Calculated properties

the aqueous cleavage of the Si-N bond of SiF2-NH in the ring SiF2NH(SiH2NH)3 (a cluster model of silicon nitride) by HF2⁻, 3 further explicit waters, etchant at 1 mol/L, associative path; ωB97M-V/SMD//B3LYP-D4 (remark: this method missed its lab check; ωB97M-V's Si-N barriers are far below those from measured etch rates); gas-phase electronic contribution to the activation free energy at 25 °C: -93.2 kJ/mol; continuum solvation component of the Gibbs free energy barrier at 25 °C: 58.5 kJ/mol; vibrational zero-point term in the activation Gibbs energy at T = 25 °C: 10.2 kJ/mol; thermal enthalpy term in the activation free energy at 25 °C: 2.1 kJ/mol; -TΔS term in the Gibbs free energy barrier at 25 °C: 50.8 kJ/mol
Si-C bond cleavage of the Si(OH)3-CH2F cluster by the OH⁻ anion in aqueous solution (pristine or plasma-exposed low-k film model), explicit solvation by 3 further H2O, 1 mol dm⁻³ etchant, by an associative mechanism; ωB97M-V/SMD//B3LYP-D4 (remark: this method missed its lab check); gas-phase electronic contribution to the activation free energy at 25 °C: 56.3 kJ/mol; continuum solvation component of the Gibbs free energy barrier at 25 °C: 38.9 kJ/mol; vibrational zero-point term in the activation Gibbs energy at T = 25 °C: -0.8 kJ/mol; thermal enthalpy term in the activation free energy at 25 °C: -2.7 kJ/mol; -TΔS term in the Gibbs free energy barrier at 25 °C: 7.8 kJ/mol
neutral Zn–Te bond hydrolysis in Zn(OH)(H2O)2–TeH (ZnTe cluster model) in water, hydrolytic cleavage in neat water with 3 additional explicit waters; ωB97M-V/SMD//B3LYP-D4 (remark: this method missed its lab check; the vibrations don't confirm a saddle; the metal has fewer neighbors than in many solids, so may react far more easily than its film; the metal may hold too few waters; ωB97M-V's barriers on metals are below measured ones); gas-phase electronic contribution to the activation free energy at 25 °C: 87.9 kJ/mol; continuum solvation component of the Gibbs free energy barrier at 25 °C: -37.9 kJ/mol; vibrational zero-point term in the activation Gibbs energy at T = 25 °C: -2.7 kJ/mol; thermal enthalpy term in the activation free energy at 25 °C: -1.1 kJ/mol; -TΔS term in the Gibbs free energy barrier at 25 °C: 1.1 kJ/mol
OH⁻/N(CH3)4⁺ attack on the Si–O bond of Si(NH2)3–OSiH3 (SiON cluster model) in water, extra explicit H2O: 3, etchant: 1 mol/L, preassociated, mechanism: associative; ωB97M-V/SMD//B3LYP-D4 (remark: this method missed its lab check); gas-phase electronic contribution to the activation free energy at 25 °C: -30.9 kJ/mol; continuum solvation component of the Gibbs free energy barrier at 25 °C: 15.2 kJ/mol; vibrational zero-point term in the activation Gibbs energy at T = 25 °C: 13.1 kJ/mol; thermal enthalpy term in the activation free energy at 25 °C: -4.0 kJ/mol; -TΔS term in the Gibbs free energy barrier at 25 °C: 63.4 kJ/mol
reaction of the silicon oxynitride model cluster Si(NH2)2(OH)-OSiH3 with H3PO4 and H3O⁺ in water to break the Si–O bond, extra explicit H2O: 3, etchant: 1 mol/L, preassociated, mechanism: associative; ωB97M-V/SMD//B3LYP-D4 (remark: this method missed its lab check; probably overstates the barrier, as another protonated group would leave first); gas-phase electronic contribution to the activation free energy at 25 °C: 30.9 kJ/mol; continuum solvation component of the Gibbs free energy barrier at 25 °C: 4.7 kJ/mol; vibrational zero-point term in the activation Gibbs energy at T = 25 °C: 3.4 kJ/mol; thermal enthalpy term in the activation free energy at 25 °C: -4.3 kJ/mol; -TΔS term in the Gibbs free energy barrier at 25 °C: 10.9 kJ/mol
the aqueous cleavage of the Ti-N bond of TiF3-NH2 (a cluster model of the oxidised surface of a nitride of Ti) by water, 3 further explicit waters, in pure water, hydrolysis; ωB97M-V/SMD//B3LYP-D4 (remark: this method missed its lab check; the metal has fewer neighbors than in many solids, so may react far more easily than its film; the metal may hold too few waters; ωB97M-V's barriers on metals are below measured ones); gas-phase electronic contribution to the activation free energy at 25 °C: 78.5 kJ/mol; continuum solvation component of the Gibbs free energy barrier at 25 °C: -27.9 kJ/mol; vibrational zero-point term in the activation Gibbs energy at T = 25 °C: -2.5 kJ/mol; thermal enthalpy term in the activation free energy at 25 °C: -2.1 kJ/mol; -TΔS term in the Gibbs free energy barrier at 25 °C: 4.3 kJ/mol
F⁻ cleavage of Si-C in SiF3-C6H5(aq), a cluster model of a low-κ film as made or after plasma, explicit solvation by 3 further H2O, 1 mol dm⁻³ etchant, by an associative mechanism; ωB97M-V/SMD//B3LYP-D4 (remark: this method missed its lab check); gas-phase electronic contribution to the activation free energy at 25 °C: 135.8 kJ/mol; continuum solvation component of the Gibbs free energy barrier at 25 °C: -16.3 kJ/mol; vibrational zero-point term in the activation Gibbs energy at T = 25 °C: -8.0 kJ/mol; thermal enthalpy term in the activation free energy at 25 °C: -5.1 kJ/mol; -TΔS term in the Gibbs free energy barrier at 25 °C: 11.1 kJ/mol
Si–O bond hydrolysis of Si(SiH3)3–OH (Si cluster model) in water, microsolvated by 3 additional waters, in pure water, associative channel; ωB97M-V/SMD//B3LYP-D4 (remark: this method missed its lab check); gas-phase electronic contribution to the activation free energy at 25 °C: 69.4 kJ/mol; continuum solvation component of the Gibbs free energy barrier at 25 °C: -16.4 kJ/mol; vibrational zero-point term in the activation Gibbs energy at T = 25 °C: -1.2 kJ/mol; thermal enthalpy term in the activation free energy at 25 °C: -3.3 kJ/mol; -TΔS term in the Gibbs free energy barrier at 25 °C: 52.3 kJ/mol
the aqueous cleavage of the Ta-N bond of TaO(OH)2-NHTaO(OH)2 (a cluster model of the oxidised surface of a nitride of Ta) by HCl, 3 further explicit waters, etchant at 1 mol/L, its parts already together, a path on which the metal first binds the new group; ωB97M-V/SMD//B3LYP-D4 (remark: this method missed its lab check; the metal has fewer neighbors than in many solids, so may react far more easily than its film; the metal may hold too few waters; ωB97M-V's barriers on metals are below measured ones; forms with a further bridge, which can be much lower, were left out); gas-phase electronic contribution to the activation free energy at 25 °C: 66.2 kJ/mol; continuum solvation component of the Gibbs free energy barrier at 25 °C: -9.8 kJ/mol; vibrational zero-point term in the activation Gibbs energy at T = 25 °C: -6.7 kJ/mol; thermal enthalpy term in the activation free energy at 25 °C: 1.0 kJ/mol; -TΔS term in the Gibbs free energy barrier at 25 °C: -4.2 kJ/mol
the aqueous cleavage of the Si-N bond of Si(NH2)2(OH)-NHSiH3 (a cluster model of silicon nitride) by H3PO4, 1 further explicit water, etchant at 1 mol/L, associative path; ωB97M-V/SMD//B3LYP-D4 (remark: this method missed its lab check; probably overstates the barrier, as another protonated group would leave first; ωB97M-V's Si-N barriers are far below those from measured etch rates); gas-phase electronic contribution to the activation free energy at 25 °C: 5.4 kJ/mol; continuum solvation component of the Gibbs free energy barrier at 25 °C: 46.0 kJ/mol; vibrational zero-point term in the activation Gibbs energy at T = 25 °C: -13.8 kJ/mol; thermal enthalpy term in the activation free energy at 25 °C: -2.8 kJ/mol; -TΔS term in the Gibbs free energy barrier at 25 °C: 5.9 kJ/mol
aqueous-phase OH⁻ attack cleaving the B–O linkage of a B(OH)2-OSi(OH)3 cluster representing borosilicate glass, 1 extra explicit H2O, etchant concentration 1 mol/L, stepwise via adduct; ωB97M-V/SMD//B3LYP-D4 (remark: this method missed its lab check; with so few waters the barrier may be far off); gas-phase electronic contribution to the activation free energy at 25 °C: 59.6 kJ/mol; continuum solvation component of the Gibbs free energy barrier at 25 °C: -7.5 kJ/mol; vibrational zero-point term in the activation Gibbs energy at T = 25 °C: -2.9 kJ/mol; thermal enthalpy term in the activation free energy at 25 °C: 0.7 kJ/mol; -TΔS term in the Gibbs free energy barrier at 25 °C: -2.2 kJ/mol